We ran DFT (PBEsol) on monoclinic Ni6Pt2Fe(001) (C2/m, #12) (thickness t = 14.4 Å) and found that its density of states N(E) averaged over approximately EF ± 0.2 eV is 1.246 states/eV per atom, its spin polarisation near the Fermi level is -57.27 % and its largest local magnetic moment (spin contribution) is 2.871 Bohr magnetons.
When the (010) surface of Hf3Rh2CuGaAl2 (Amm2) (18.5 Å film) is calculated with DFT (PBEsol) (remark: doubtful), the density of states N(E) averaged over approximately EF ± 0.2 eV is 0.485 states/eV per atom.
When monoclinic Sn4Au2Pd(110) (C2/m, #12) (thickness t = 11.7 Å) is calculated with vdW-DF3-opt1, the density of states N(E) averaged over approximately EF ± 0.2 eV is 0.433 states/eV per atom.
When tetragonal WU2(100) (I4/mmm, #139) (thickness t = 8.5 Å) is calculated with r2SCAN+SOC, the density of states N(E) averaged over approximately EF ± 0.2 eV is 2.137 states/eV per atom.
We ran DFT (PBEsol) on Nb2GaN (P63/mmc) and found that its density of states N(E) averaged over approximately EF ± 0.2 eV is 0.418 states/eV per atom, its polycrystalline shear modulus in the Voigt-Reuss-Hill approximation is 91.64 GPa, its aggregate Young's modulus Y (VRH) is 236.8 GPa, its elastic tensor component C11 is 283.6 GPa, its elastic tensor component C12 is 96.79 GPa and its elastic tensor component C13 is 173.3 GPa.
We ran r2SCAN+SOC on the (101) surface of V5Se4 (I4/m) (6.2 Å film) and found that its density of states N(E) averaged over approximately EF ± 0.2 eV is 0.615 states/eV per atom.
When rhombohedral Pd(0001) (R-3m, #166) (thickness t = 4.5 Å) is calculated with r2SCAN meta-GGA, the density of states N(E) averaged over approximately EF ± 0.2 eV is 2.120 states/eV per atom.
When tetragonal Au8Rh(110) (I4/mmm, #139) (thickness t = 12.1 Å) is calculated with r2SCAN meta-GGA, the density of states N(E) averaged over approximately EF ± 0.2 eV is 0.466 states/eV per atom.
We ran r2SCAN meta-GGA on cubic PtIrSi(110) (F-43m, #216) (thickness t = 8.0 Å) and found that its density of states N(E) averaged over approximately EF ± 0.2 eV is 0.483 states/eV per atom.
We ran HSEsol on rhombohedral AlAu4Mg2Sr (R-3m, #166) and found that its density of states N(E) averaged over approximately EF ± 0.2 eV is 0.350 states/eV per atom.
When cubic GaPdBa(110) (P2_13, #198) (thickness t = 9.6 Å) is calculated with r2SCAN+SOC, the density of states N(E) averaged over approximately EF ± 0.2 eV is 0.634 states/eV per atom.
When monoclinic Pt4Co2Fe3(001) (C2/m, #12) (thickness t = 15.0 Å) is calculated with BEEF-vdW, the density of states N(E) averaged over approximately EF ± 0.2 eV is 0.765 states/eV per atom, the spin polarisation near the Fermi level is -46.52 % and the largest local magnetic moment (spin contribution) is 3.112 Bohr magnetons.